## BaNi12Si6 (R-3m)
DFT (r2SCAN) results
cell volume per atom: 13.2 Å^3/atom